Computed values

Compound & Symmetry & System & Method & Remark & Result \\
\hline
bare hexagonal La$_2$O$_3$(0001) surface & - & surface O atom (bonded to H and 3 La; donating an H bond to O; 0.4 Å above the adsorbate-free surface's top heavy atom) beside reacted MeOH (split into CH3O (on La) and H (on La and O)), adsorbed at a surface density of 0.83 × 10¹⁴ per cm² & r²SCAN on r²SCAN+rVV10 geometries & other products may be lower; a little less sure, as it converged slowly & Bader charge of O (with the core hole, counting its charge) -0.85 e \\
substitutional Mo at the Al site 4.1 Å below the Al/Co-terminated CoAl(110) surface & - & - & BEEF-vdW on rescaled rev-vdW-DF2 geometries & the same calculation in rev-vdW-DF2 missed its lab check on pure metals & substitution energy (Mo taken from solid Mo, Al returned to solid Al) 1.79 eV \\
gaseous CoCl(tmeda)⁺ & - & cation of: chloro(tetramethylethylenediamine)cobalt & ωB97M-V//ωB97X-D3(BJ) & - & ground-state spin multiplicity 4 \\
CC(O)CHC(CF$_3$)O(a) → CHC(CF$_3$)O(a) + CCO(a) on the ruthenium (0001) surface & - & - & RPBE//rev-vdW-DF2 & not checked against measurements & reaction energy (each species adsorbed separately) -0.83 eV \\
bimolecular gas-phase abstraction step H + SiH$_2$I$_2$ → SiH$_2$I + HI & - & - & PBE0-D3(BJ)//ωB97X-D3(BJ) & the same calculation in ωB97M-V missed its lab check on activation energies; the saddle lies below the separated products & activation enthalpy at 298 K (from separated reactants, doublet path) 4.0 kJ/mol \\
the (110) twin boundary in C54 TiSi2 & - & with a the shortest axis and c the longest & PBEsol + Landauer transport & the same calculation in r2SCAN missed its lab check on pure metals' clean boundaries; a lower structure may exist & specific resistance 1.80 fΩ m²; mean electron reflection probability 54.0 %; Landauer conductance per area 0.3008 ×10¹⁵ S/m² \\
the gas-phase reaction Si(CH3)3(NHSi(CH3)3) + SiH(NH2)3 → SiH(CH3)3 + Si(CH3)3(NHSi(NH2)3) & - & second reactant: a molecular model of a hydride on nitride; surface modeled: silicon nitride & r²SCAN-D4//ωB97X-D3(BJ) & not checked against measurements & activation enthalpy at 298 K (from separated reactants, singlet path) 127.1 kJ/mol \\
rearranged form of amorphous SiO2 with F & - & one impact of a neutral 5 eV F atom, incident along the normal, aimed at a point 0.1 Å from the highest Si atom, on a line that passes 0.89 Å from F 0.8 Å above the top and 0.10 Å from Si 0.4 Å below the top, slab at 0 K, depths below the host's highest atom, negative above it & r²SCAN molecular dynamics & one trajectory, not a mean; a learned potential made the glass & kinetic energy of the projectile (at 71.3 fs) 0.11 eV; kinetic energy of the projectile (at 106.9 fs) 0.36 eV; kinetic energy of the projectile (at 145.9 fs) 0.17 eV; kinetic energy of the projectile (at 184.9 fs) 0.32 eV; kinetic energy of the projectile (at 223.9 fs) 0.06 eV \\
reaction 1/2 [RhCl3]2(g) + 3/2 HCOOH(g) → Rh(s) + 3/2 CO2(g) + 3 HCl(g) & - & - & r²SCAN+rVV10//rev-vdW-DF2 & this method missed its lab check, putting depositions too far uphill & electronic reaction energy -1.52 eV; reaction free energy with each gas at 1 bar (200 °C) -3.20 eV; reaction free energy with each gas at 1 bar (300 °C) -3.49 eV; reaction free energy with each gas at 1 bar (400 °C) -3.79 eV \\
magnesium aluminate spinel & - & Na-on-Al substitution & DD-RSH-CAM & - & highest stable charge 2 e; lowest stable charge -2 e \\
adsorbed NH$_3$ on clean AlN(10$\bar{1}$0) & - & molecular adsorbate, areal density 1.08 nm⁻² & r²SCAN+rVV10 & - & shortest bond from adsorbate N to surface Al 1.99 Å; shortest hydrogen bond (N-H···N, from the adsorbate's H to the acceptor) 1.86 Å; largest change in N-H bond length on adsorption 0.045 Å \\
zinc blende indium arsenide & - & Bi-on-As substitution, μ$_i$ = μ$_i$(pure element) for every species & rev-vdW-DF2 with HSE06 band edges & not checked against measurements & formation energy with Fermi level in mid gap 0.99 eV; most stable charge with Fermi level in mid gap 0.00 e \\
C in place of one Pt atom 4.0 Å below the Si-terminated PtSi(011) surface & - & axes b < a < c, C relaxes off the site & RPBE on rescaled rev-vdW-DF2 geometries & the same calculation in rev-vdW-DF2 missed its lab check on pure metals & substitution energy (C taken from gaseous CH4 minus 2 H2, Pt returned to solid Pt) 4.21 eV \\
body-centered cubic niobium & - & vacancy-mediated Si diffusion on the Nb sublattice, path: the lowest for long-range travel & DFT (PBEsol) & an unconfirmed saddle; this method missed its lab check & lowest principal value of the saddle's elastic dipole less the ground state's orientation average (positive if it expands the crystal) 1.6 eV; middle principal value of the saddle's elastic dipole less the ground state's orientation average (positive if it expands the crystal) 3.1 eV; highest principal value of the saddle's elastic dipole less the ground state's orientation average (positive if it expands the crystal) 3.1 eV \\
gas-phase dissociative ionization e⁻ + Si(OH)(OEt)3 → Si(OH)(OEt)2⁺ + OEt + 2 e⁻ & - & - & r²SCAN-D4//ωB97X-D3(BJ) & not checked against measurements; a structure keeps a stray imaginary mode & thermochemical threshold energy at 0 K 11.11 eV \\
hole-induced peroxide defect (self-trapped holes, net charge +2) in amorphous In-Ga-Zn oxide of atomic ratio In:Ga:Zn = 3:1:1 & - & on atoms within a few Å of an O site at the top of the valence band, originally bonded to Ga at 1.83 Å, Zn at 2.03 Å, In at 2.10 Å, Fermi level at the conduction band minimum, against the perfect film & HISS & a learned potential made the glass; not checked against measurements, and a related check on crystals missed; one site in one model & formation energy (charge +2) 3.94 eV \\
OH-terminated amorphous TiO$_2$ (4.1 OH nm⁻²) & - & reaction O-H* + MoO2Cl2 → O-MoO2Cl* + HCl at a full inhibitor layer of butanethiol (bound by BuSH + OH* → C4H9S* + H2O; 2.7 per nm²), surface cell area 1.46 nm², p = 10 Pa & transition-state theory on r²SCAN+rVV10 & not checked against measurements; an unconfirmed saddle; one patch of a glass that a learned potential made; with estimated vibrations & Arrhenius activation energy of the reaction from the adsorbed state (400 °C) 0.72 eV; log10 of the prefactor of the reaction from the adsorbed state in s⁻¹ (400 °C) 13.2; log10 of the rate constant of the reaction from the adsorbed state in s⁻¹ (400 °C) 7.8; log10 of the reverse rate constant in s⁻¹ (400 °C) 12.7; log10 of the reaction probability per collision (400 °C) -0.5 \\
aqueous conversion of [NbO(C2H3O2)(OH)3(H2O)]⁻ (octahedral, singlet, ligand bound by 1 carboxyl O) to [NbO(C2H3O2)(OH)3]⁻ (square pyramidal, singlet, ligand bound by 1 carboxyl O) & - & balanced by liquid water; ligand, in any protonation state: acetate & ωB97M-V/SMD//B3LYP-D4 with 12 explicit outer waters and a learned potential's vibrations & not checked against measurements; unsure by about 10 kJ/mol & standard Gibbs energy change at 25 °C 5.0 kJ/mol \\
Ru substituting for Al at the Σ5 (210)[001] symmetric tilt grain boundary in L12 Al$_3$Sc & - & 0.89 at/nm² of solute & r2SCAN meta-GGA & - & shortest Ru-Al distance 2.44 Å; shortest Ru-Sc distance 3.00 Å; expansion normal to the boundary, relative to the clean one -0.08 Å \\
wz-GaN with a cation-site B concentration of 8.33% & - & stress-free, one Ga$_{44}$B$_4$N$_{48}$ SQS, homogeneous ferroelectric reversal along the path through the layered-hexagonal nonpolar reference & DFT-LDA & - & spontaneous polarization (half the charge switched along c) 140.8 μC/cm² \\
a-Si$_3$N$_4$ with 4.3 NH$_2$/nm² and 4.3 NH/nm² & - & reaction [C5H7O2]* + Ru(C6H6)(chd) → [C5H7O2]Ru(C6H6)* + chd (Ru(C6H6)(chd) = (benzene)(1,3-cyclohexadiene)ruthenium) at a full inhibitor layer of acetylacetone (enol) (bound by Hacac + NH2* → C5H7O2* + NH3; 3.4 per nm²), less one molecule per cell,, 1.16 nm² supercell & HSE06-D3(BJ)//r²SCAN+rVV10 & not checked against measurements; from a constrained structure, not a true saddle; its edge-sharing tetrahedra may be unusually reactive; one patch of a glass that a learned potential made; the slab has a lower form; the true top may be higher & transition-state energy (relative to the separated reactants) 2.27 eV; activation barrier (from the adsorbed state) 2.91 eV \\
rock-salt phase of CaO & - & stress-free, space group Fm-3m, pseudocubic axes a ≤ b ≤ c, single domain at 0 K and fixed strain & r²SCAN+rVV10 with its own Born charges and ε∞ & - & static permittivity along a 13.4; static permittivity along b 13.4; static permittivity along c 13.4 \\
ruthenium aluminide & Pm$\bar{3}$m, no. 221 & (4 3 $\bar{1}$) face, vicinal to (110), no surface reconstruction & DFT (PBEsol) & not checked against measurements & work function 4.73 eV \\
In-Ga-Zn oxide (amorphous, 1:3:2 metal atomic ratio) & - & 12 O atoms (those within 4 Å of the defect) at an O vacancy holding one H (charge +1; as H on metal; the missing O was bonded to 2 Ga and 1 Zn; nearest metals Ga at 2.0 Å, Ga at 2.0 Å, Zn at 2.9 Å, Ga at 3.2 Å and Ga at 3.3 Å) & r2SCAN meta-GGA & not checked against measurements; a learned potential made the glass; without the cell's charged background, about 0.2 eV higher per unit of positive charge & mean initial-state O 1s binding-energy shift (relative to the same atoms without the defect) 0.13 eV \\